Q: What does r²SCAN-D4//ωB97X-D3(BJ) give for the gas-phase dissociation SeMeCl → SeMe + Cl (remark: not checked against measurements)?
A: The 0 K bond dissociation energy is 2.64 eV.

Task: estimate the PBE0-D3(BJ)//ωB97X-D3(BJ) result for the reaction SiH2Cl2(g) → SiH2Cl(g) + Cl(g) (remark: not checked against measurements).
Answer: 0 K bond dissociation energy 4.61 eV

Task: estimate the CCSD(T)//ωB97X-D3(BJ) result for the gas-phase dissociation CH2SiMe3 → CH3Si(CH2)CH3 + CH3 (parent molecule: trimethylsilylmethyl radical) (remark: not checked against measurements).
Answer: 0 K bond dissociation energy 2.27 eV

Q: What does PBE0-D3(BJ)//ωB97X-D3(BJ) give for the reaction NbCl5(PH3)(g) → NbCl4(PH3)(g) + Cl(g) (remark: not checked against measurements)?
A: The 0 K bond dissociation energy is 2.91 eV.

Q: What does r²SCAN-D4//ωB97X-D3(BJ) give for the gas-phase dissociation HiPr-amd → CH3CHNHC(CH3)NCH(CH3)2 + CH3 (parent molecule: N,N'-diisopropylacetamidine) (remark: not checked against measurements)?
A: The 0 K bond dissociation energy is 3.07 eV.

Task: estimate the CCSD(T)//ωB97X-D3(BJ) result for the gas-phase dissociation La(vinyl)Cl2 → LaCl2 + C2H3 (remark: not checked against measurements).
Answer: 0 K bond dissociation energy 3.45 eV

Task: estimate the r²SCAN-D4//ωB97X-D3(BJ) result for the gas-phase dissociation NiCl2(C2H4) → NiCl(C2H4) + Cl (remark: not checked against measurements).
Answer: 0 K bond dissociation energy 2.71 eV

Task: estimate the PBE0-D3(BJ)//ωB97X-D3(BJ) result for the reaction TaCl3I(g) → TaCl3(g) + I(g) (remark: not checked against measurements; includes a large, rough spin-orbit shift; a ground state's spin is unsure).
Answer: 0 K bond dissociation energy 3.03 eV

Task: estimate the PBE0-D3(BJ)//ωB97X-D3(BJ) result for the gas-phase dissociation Sn(allyl)Me3 → SnMe3 + allyl (remark: not checked against measurements).
Answer: 0 K bond dissociation energy 2.22 eV

Q: What does ωB97M-V//ωB97X-D3(BJ) give for the gas-phase dissociation Al(iBu)2 → Al(iBu) + iBu (remark: not checked against measurements)?
A: The 0 K bond dissociation energy is 1.68 eV.

Task: estimate the B2GP-PLYP-D3(BJ)//ωB97X-D3(BJ) result for the gas-phase dissociation InH3(NHMe2) → InH3 + HNMe2 (remark: not checked against measurements).
Answer: 0 K bond dissociation energy 0.94 eV

Task: estimate the CCSD(T)//ωB97X-D3(BJ) result for the gas-phase dissociation Nb(OH)2 → Nb(OH) + OH (remark: not checked against measurements).
Answer: 0 K bond dissociation energy 5.69 eV

Task: estimate the ωB97M-V//ωB97X-D3(BJ) result for the gas-phase dissociation Mn(OH)2 → Mn(OH) + OH (remark: not checked against measurements).
Answer: 0 K bond dissociation energy 4.40 eV

Task: estimate the r²SCAN-D4//ωB97X-D3(BJ) result for the reaction SeHF(g) → SeF(g) + H(g) (remark: not checked against measurements).
Answer: 0 K bond dissociation energy 3.03 eV

Q: What does ωB97M-V//ωB97X-D3(BJ) give for the gas-phase dissociation GeMe3F → GeMe3 + F (remark: not checked against measurements)?
A: The 0 K bond dissociation energy is 5.76 eV.

Q: What does B2GP-PLYP-D3(BJ)//ωB97X-D3(BJ) give for the gas-phase dissociation AlMe2(NiPr2) → AlMe(NiPr2) + CH3 (remark: not checked against measurements)?
A: The 0 K bond dissociation energy is 3.48 eV.

Q: What does CCSD(T)//ωB97X-D3(BJ) give for the SiF + CF3 dissociation channel of the isolated Si(CF3)F molecule (remark: not checked against measurements)?
A: The 0 K bond dissociation energy is 3.03 eV.

Task: estimate the PBE0-D3(BJ)//ωB97X-D3(BJ) result for the BH2 + NCO dissociation channel of the isolated BH2(NCO) molecule (remark: not checked against measurements).
Answer: 0 K bond dissociation energy 5.88 eV

Q: What does PBE0-D3(BJ)//ωB97X-D3(BJ) give for the gas-phase dissociation FeCp(CO)2 → FeCp(CO) + CO (remark: not checked against measurements)?
A: The 0 K bond dissociation energy is 1.34 eV.

Q: What does CCSD(T)//ωB97X-D3(BJ) give for the gas-phase dissociation GaH2(OEt) → GaH2 + OEt (remark: not checked against measurements; a structure keeps a stray imaginary mode)?
A: The 0 K bond dissociation energy is 4.14 eV.

Task: estimate the PBE0-D3(BJ)//ωB97X-D3(BJ) result for the SiH + NiPr2 dissociation channel of the isolated SiH(NiPr2) molecule (remark: not checked against measurements).
Answer: 0 K bond dissociation energy 3.89 eV

Q: What does CCSD(T)//ωB97X-D3(BJ) give for the gas-phase dissociation Si(O)MeCl → Si(O)Me + Cl (remark: not checked against measurements)?
A: The 0 K bond dissociation energy is 4.55 eV.

Q: What does B2GP-PLYP-D3(BJ)//ωB97X-D3(BJ) give for the gas-phase dissociation CF2=CFCH=CH2 → CH2CHCCF2 + F (parent molecule: 1,1,2-trifluoro-1,3-butadiene) (remark: not checked against measurements)?
A: The 0 K bond dissociation energy is 4.80 eV.

Q: What does r²SCAN-D4//ωB97X-D3(BJ) give for the gas-phase dissociation CF2=CFCH=CH2 → C2F3 + C2H3 (parent molecule: 1,1,2-trifluoro-1,3-butadiene) (remark: not checked against measurements)?
A: The 0 K bond dissociation energy is 5.06 eV.

Q: What does CCSD(T)//ωB97X-D3(BJ) give for the reaction MoF4(g) → MoF3(g) + F(g) (remark: not checked against measurements)?
A: The 0 K bond dissociation energy is 4.45 eV.

Task: estimate the PBE0-D3(BJ)//ωB97X-D3(BJ) result for the gas-phase dissociation MoCpCl2 → MoCl2 + Cp (remark: not checked against measurements).
Answer: 0 K bond dissociation energy 3.74 eV

Q: What does CCSD(T)//ωB97X-D3(BJ) give for the gas-phase dissociation ZrCpBr → ZrCp + Br (remark: not checked against measurements; a ground state's spin is unsure)?
A: The 0 K bond dissociation energy is 5.03 eV.

Q: What does PBE0-D3(BJ)//ωB97X-D3(BJ) give for the gas-phase dissociation AsFCl2 → AsFCl + Cl (remark: not checked against measurements)?
A: The 0 K bond dissociation energy is 3.31 eV.

Task: estimate the r²SCAN-D4//ωB97X-D3(BJ) result for the gas-phase dissociation Sb(SiMe3)3 → Sb(SiMe3)2 + SiMe3 (remark: not checked against measurements).
Answer: 0 K bond dissociation energy 2.55 eV

Q: What does B2GP-PLYP-D3(BJ)//ωB97X-D3(BJ) give for the reaction SF3Cl(g) → SF2Cl(g) + F(g) (remark: not checked against measurements)?
A: The 0 K bond dissociation energy is 3.62 eV.

Task: estimate the r²SCAN-D4//ωB97X-D3(BJ) result for the gas-phase dissociation SnCl4(NMe3) → SnCl3(NMe3) + Cl (remark: not checked against measurements).
Answer: 0 K bond dissociation energy 3.27 eV

Q: What does CCSD(T)//ωB97X-D3(BJ) give for the reaction SeH(NCO)(g) → Se(NCO)(g) + H(g) (remark: not checked against measurements)?
A: The 0 K bond dissociation energy is 3.01 eV.